First-principles data

HSE06 gives the Sb_Ge-Al_Ge complex in diamond-cubic Ge (at the measured lattice, charge 0, C3v symmetry, local vibrational mode: the highest of 2, 2-fold degenerate) a vibrational wavenumber in the harmonic approximation using a cell with 64 sites and a single k point of 401 cm^-1.
ωB97X-D3(BJ) gives the gas-phase formation of W(OH)₄F₂ and HF from W(OH)₃F₃ and H₂O by protonolysis a new W–O bond length in the first product of 1.89 Å, a first-product Mayer bond order for the newly created W–O bond of 1.19, a q_Hirshfeld(W) in product 1 of 0.90 e, a H–F internuclear separation for the new bond in the second-listed product of 0.93 Å and a Mayer bond order of the new H-F bond in the second product of 0.97.
binary-encounter-Bethe (BEB) theory on G0W0 levels//ωB97X-D3(BJ) predicts that gaseous TiCl3(SMe) (name: trichloro(methanethiolato)titanium) (remark: not checked against measurements) has an electron collisional ionisation rate coefficient in a Maxwellian plasma with kT_e = 2 eV of 4.3e-16 m³/s, an electron collisional ionisation rate coefficient in a Maxwellian plasma with kT_e = 3 eV of 4e-15 m³/s, an electron collisional ionisation rate coefficient in a Maxwellian plasma with kT_e = 5 eV of 2.8e-14 m³/s and an electron collisional ionisation rate coefficient in a Maxwellian plasma with kT_e = 10 eV of 1.5e-13 m³/s.
HSE06 gives O on C's site in C [Fd-3m] (net spin 1 μB at charge +1 and 0 μB at charge 0) (remark: the spin is unsure; may be a broken-symmetry spin state; such values missed their lab check) an emission bandwidth at 0 K for hole capture by a center of charge 0 of 0.18 eV.
HSE06 predicts that wurtzite-type ZnS with cadmium substituted on 41.7% of the cation sites (stress-free, one quasi-random Zn28Cd20S48 cell) (remark: not checked against measurements) has an a-axis length of 3.971 Å and a unit-cell parameter c of 6.484 Å.
RPBE//rev-vdW-DF2 predicts that the SiIN(CH₃)₂ adsorbate on the Si/Ti-terminated Ti₅Si₃(0001) facet (remark: the same calculation in rev-vdW-DF2 missed its lab check; the program warned about an electronic state) has a formation energy w.r.t. CH₄(g), NH₃(g), SiH₄(g), HI(g) and H₂(g) of -0.02 eV.
r2SCAN predicts that the Hᵢ-Va_Si complex in 3C-SiC [F4̄3m] (in its lowest form at each charge) (remark: the spin is unsure; not checked against measurements) has a ΔV_rel (q = -1, EF = EV) of 3.0 Å³, a V_rel (q = -1, EF = CBM) of 3.5 Å³, a strain derivative of the defect formation energy, dE_f/dε, for biaxial tension in the (001) plane, q = -1, EF at the VBM of -58 meV/%, a strain derivative of the defect formation energy for uniaxial stress along [110] (tensile strain positive), charge state -1, EF at the VBM, minimum over defect orientations of -42 meV/% and a max. dE_f/dε over orientations (uniaxial stress ∥ [110], tensile ε > 0, q = -1, EF = E_VBM) of -20 meV/%.
r2SCAN gives an O atom (bonded to 4 In; 3.88 Å from the defect) at an O vacancy with one H 2.6 Å away (charge -1; as H on metal; the missing O was bonded to 3 In and 1 Zn; the metals nearest to the vacant site are Ga at 1.7 Å, In at 1.7 Å, In at 2.5 Å, In at 2.9 Å and Zn at 3.2 Å) in amorphous phase of In-Ga-Zn-O with 4:1:1 cation stoichiometry (remark: not checked against measurements; a learned potential made the glass; metals trap two of the electrons, and in HSE06 such forms are almost never as stable as charge +1; without the cell's charged background, about 0.2 eV higher per unit of positive charge; with the core hole its sign may differ) an O 1s binding energy shift in the initial-state approximation, relative to the O mean in the pristine film of -0.15 eV and an initial-state oxygen 1s core-electron binding energy minus that of the same atom without the defect of -0.18 eV.
rev-vdW-DF2 predicts that the reaction Al(N(CH3)2)I* → Al(N(CH3)2)* + I* on Al/Cu-terminated η2-CuAl(001) (axes b < c < a) has an Al-I separation at the saddle point for the dissociating bond of 3.24 Å, a transition-state imaginary-mode wavenumber with immobile slab atoms, sign dropped of 39 cm^-1, a net adsorbate charge at the transition state from Bader analysis of -0.92 e and a zero-point energy contribution to the forward activation barrier of -0.02 eV.
ωB97M-V/C-PCM//B3LYP-D4 predicts that aq. H₂O₂ oxidation of Ga(OH)₂(H₂O)-AsH₂ (Ga-As bond, GaAs cluster model) (3 further explicit waters, etchant at 1 mol/L, multistep oxidation) (remark: this method missed its lab check; includes the metal's uptake of water; the metal may hold too few waters) has a Gibbs energy of the first transition state relative to the separated reactants (Ga-O forms, Ga-O breaks and 3 H transfers, 25 °C) of 35.7 kJ/mol and a free energy at 25 °C of the intermediate with the bond unbroken and a new non-aqua ligand on the metal centre, relative to the isolated reactants of -4.5 kJ mol⁻¹.
RPBE//rev-vdW-DF2 predicts that the elementary step CH₃OH* → CH₃O* + H* on N(CH₃)₂-covered Mo(110) with 4.5 preadsorbed N(CH₃)₂ per nm² (1.12 nm² cell) (remark: the layer rearranges into a higher form than its reference, and a lower one may exist; the reactant is unbound in this method, so this means little) has an intrinsic activation energy of the surface step, from the adsorbed reactant of 0.84 eV.
r2SCAN gives Sn impurity at the Ru(0001)/Ti(0001) CSL interface (substituting on the most open Ru site, one solute atom per 1.01 nm², matched at 16:13 surface cells, rotated by 13.9°, Ti strained by 2.2% and 2.2%) (remark: not checked against measurements; an idealized interface, with no sites tried inside the Ti) a solute segregation energy, referenced to a substitutional site in bulk Ru (negative values favour segregation) of -0.39 eV.
r2SCAN gives an O atom (bonded to 2 Ga and 1 Zn at 1.83 to 1.89 Å) in amorphous phase of In-Ga-Zn-O with 2:1:3 cation stoichiometry (defect-free, quenched sample 6) (remark: such values missed their lab check; a learned potential made the glass) a NQCC C_Q for ¹⁷O of 5.14 MHz and an asymmetry parameter η of the electric field gradient tensor of 0.31.
r2SCAN gives tin interstitial migration in titanium tantalum nitride (TiTaN₂) [I4₁/amd] (an ordered alloy) (remark: not checked against measurements) an Em along [100] of 1.51 eV, a migration barrier in all three dimensions of 1.53 eV, a transition-state solution energy of Sn, highest saddle, vs. elemental bulk Sn of 14.28 eV, an E_int − E_min, with E_int for the true interstitial and E_min for the lowest-energy form, on a host site of 0.34 eV and a direct interstitial hopping barrier (no intermediate substitutional configuration) of 1.99 eV.
PBEsol gives the band of the antisymmetric N-C stretch of CH3 bonded to N (the higher in wavenumber of 2 such; 2 modes per cell) at the reacting site after the step N-H* + Hf(NMe2)4 → N-Hf(NMe2)3* + HNMe2 on saturated AlN(101̄0) with one Al–NH₂ bond per topmost Al and one N–H bond per topmost N (0.9 nm² cell) (remark: not checked against measurements; the product may have lower forms; rough, from few k-points) an IR intensity per cell summed over both in-plane directions of 81 km/mol.
RPBE//rev-vdW-DF2 predicts that the reaction N2H4* → 2 NH2* on Rh(111) precovered with 1.9 (EtCp) per nm² (1.57 nm² cell) has an intrinsic activation energy of the surface step, from the adsorbed reactant of 0.88 eV and an Ea,rev (from separately adsorbed products) of 1.55 eV.
r2SCAN predicts that interstitial In in amorphous In₂O₃ (charge +3, mean over cells) (remark: a learned potential made the glass) has a QTAIM charge of In at the transition state of migration of 1.84 e, a N↑ − N↓ at the saddle point of migration of 0.0 μ_B, a shortest interatomic distance to In at the migration transition state of 2.00 Å and an E_strain of the glass (transition state of migration) of 4.25 eV.
rev-vdW-DF2 on r2SCAN+rVV10 geometries predicts that the reaction Mg-O + NH3 → Mg-NH2 + H-O of one molecule with one Mg-O bond in a-CaMgSi₂O₆ (at one 1.99 Å bond picked as typical, with the attacked Mg bonded to 5 O, and the leaving O to 1 Si, 1 Mg and 1 Ca at angles of 101° and 114° to the bond) (remark: the same calculation in r2SCAN+rVV10 missed its lab check on reaction energies; a learned potential made the glass; other bonds change too; the search is unsure in glasses with a metal; the product is barely a minimum) has a reaction energy ΔE referenced to the isolated molecule and the bare glass, negative if favorable of 2.01 eV.
r2SCAN ΔSCF on HSE06 geometries gives an O atom (bonded to 1 H at 0.97 Å, 1 Ga at 1.91 Å and 1 Zn at 1.92 Å; bonded to the added H; 1.5 Å into the amorphous InGa3Zn2O8 from the interface) at Al on Ga's site with added H (charge +1; 1.4 Å into the amorphous InGa3Zn2O8 from the interface) in a stack of a-HfO₂-coated a-InGa₃Zn₂O₈ (remark: atoms' shifts narrowly missed their lab check; one small model of the interface) a defect-induced shift in the O 1s binding energy of the same atom of 2.15 eV.
harmonic transition-state theory on optB88-vdW//rev-vdW-DF2 predicts that the reaction Hf(NH3)CpCl* → HfCpCl* + NH3* on Hf/N-terminated HfN(100) (remark: the same calculation in rev-vdW-DF2 missed its lab check on barriers) has a log₁₀ of the forward rate constant kf (s⁻¹) at 200 °C of 11.1, a log₁₀ of the forward rate constant kf (s⁻¹) at 300 °C of 11.4, a log₁₀ of the forward rate constant kf (s⁻¹) at 400 °C of 11.6 and a log10 of the reverse rate coefficient in s⁻¹ per surface site at 300 °C, for unit coverages of the reacting species of 4.8.
r2SCAN predicts that h-BN-like bulk AlN (layers kept flat) with 12.5% of the cations replaced by Ca and 4.17% of the N atoms removed for charge compensation (stress-free, one quasi-random Al42Ca6N46 cell) (remark: not checked against measurements) has an a-axis length of 3.359 Å and a unit-cell parameter c of 4.280 Å.
HSE06 gives H_i near Al₂O₃/As-terminated GaAs(001) (3.5 Å into the amorphous Al2O3 from interface 2, the lower As-terminated (001) face of GaAs against Al2O3, bonded to 1 O at charge +1, bonded to 1 Al at charge -1) (remark: one site in one model; one charge is only metastable; this method missed its lab check; includes rebonding) a 1D configuration coordinate offset ΔQ, charge states +1/-1 of 12.5 amu^½ Å.
HSE06 gives the Te_Si-Se_Si complex in diamond cubic Si (charge +1, spin 1/2, about C3v symmetry, nucleus: Si with 3 Si at 2.33 to 2.34 Å and 1 Se at 2.41 Å, with the most spin, mean of 3 alike) (remark: probably depends on the cell's size; sensitive to the k-mesh; the isotropic part lacks core polarization) an isotropic part of the ²⁹Si hyperfine tensor of -22.5 MHz and an anisotropic part b of the silicon-29 hyperfine interaction (where A∥ = a + 2b) of -10.6 MHz.
r2SCAN+rVV10 gives Ni/Al(100) (single adatom) (remark: this method missed its lab check on metal adatoms; one such structure, met by chance) an adsorption energy referenced to the free atom, for the incorporated or reconstructed state of -5.519 eV.
r2SCAN predicts that a Ga atom (neighbours O at 1.82, 1.83 and 1.94 Å; H at 1.55 Å; nearest metal Ga at 2.84 Å; 1.55 Å from the defect) at an O vacancy holding two H (charge 0; as two H on metals; the missing O was bonded to 3 Ga; nearest metals Ga at 1.7 Å, Ga at 2.1 Å, Ga at 2.9 Å, Ga at 3.2 Å and Ga at 3.5 Å) in amorphous Ga2O3 (remark: not checked against measurements; a learned potential made the glass; with the core hole its sign may differ) has a Ga 1s binding energy shift in the initial-state approximation, relative to the Ga mean in the pristine film of -0.70 eV and an initial-state gallium 1s core-electron binding energy minus that of the same atom without the defect of -0.73 eV.
optB88-vdW//rev-vdW-DF2 gives the dissociation of adsorbed CH₃CH(CH₃)OH into adsorbed CH₃C(CH₃)OH and H on Ru(0001) with 1.3 preadsorbed ethylbenzene molecules per nm² (1.59 nm² cell, PhEt: ethylbenzene) (remark: the same calculation in rev-vdW-DF2 missed its lab check on clean surfaces' barriers; any barrier to entering the layer is left out) a saddle-point energy with respect to the gaseous reactant of -0.01 eV.
r2SCAN with a full core hole gives an O atom (neighbours Zn at 1.94 Å (which has 4 O), Zn at 1.99 Å (4 O), Zn at 2.00 Å (4 O), Zn at 2.00 Å (4 O)) in a-Ga-Zn-O (cation ratio Ga:Zn = 1:2) (defect-free, quenched sample 2, 1 eV broadening, energy scale calibrated to ZnO's measured peak) (remark: not checked against measurements; a learned potential made the glass) an O K-edge absorption cross section at the 1st of 2 peaks of 1.37 Mb and a σ_abs at O K-edge peak 2 of 2 of 0.45 Mb.
r2SCAN+rVV10 gives the band of the Hf-N stretch of NH bonded to Hf and N (mixed with the motion of the slab's own bonds; one mode per cell) at the reacting site after the step O-HfCl3* + Me2NNH2 → O-HfCl2(NHNMe2)* + HCl (earlier: HfCl4 binds at O-H and loses Cl as HCl) on OH-terminated α-cristobalite SiO₂(101) with 4.9 single Si-OH groups per nm² (1.6 nm² cell) (remark: such values missed their lab check in r2SCAN+rVV10; the product may have lower forms; less sure, as it couples to atoms that were held) a harmonic vibrational wavenumber ν̃ of 661 cm^-1 and a harmonic frequency ω of the deuterated analog (D for H) of 599 cm^-1.
optB86b-vdW on r2SCAN geometries gives an Os_N center in molybdenum nitride (MoN) [Pnma] (remark: not checked against measurements; the perfect host can distort, which makes this less sure) a defect formation energy of dissolved Os, chemical potentials set by bulk Os and N₂ of 8.00 eV.
RPBE//rev-vdW-DF2 gives HN(CH3)2 adsorbed on Al-terminated Ni2Al3(10-11) (remark: the same calculation in rev-vdW-DF2 missed its lab check on binding energies) a ΔG of adsorption at 200 °C and a pressure of 10 Pa, harmonic adsorbate model of 0.63 eV, a ΔG of adsorption at 300 °C and a pressure of 10 Pa, harmonic adsorbate model of 0.88 eV and a ΔG of adsorption at 400 °C and a pressure of 10 Pa, harmonic adsorbate model of 1.14 eV.
LC-ωPBE-D3(BJ)/SMD//B3LYP-D4 gives the reaction of SiH₃-OH with OH⁻ in water that cleaves its Si-O bond (3 further explicit waters, etchant at 1 mol/L, associative path) (remark: this method missed its lab check; the change with temperature is unreliable) a log10 of the reaction rate per bond in 1/s from the Eyring equation at 80 °C with 1 M etchant of 4.8.
LAK on r2SCAN geometries predicts that a Zn atom (bonded to 4 O; 3.36 Å from the defect) at an O vacancy (charge 0; the missing O was bonded to 1 Ga and 3 Zn; nearest metals Zn at 1.5 Å, Zn at 1.6 Å, Zn at 1.6 Å, Ga at 2.6 Å and Zn at 3.2 Å) in a-Ga-Zn-O (cation ratio Ga:Zn = 1:5) (remark: such values missed their lab check; a learned potential made the glass) has a ⁶⁷Zn NMR quadrupolar coupling parameter C_Q of 20.5 MHz.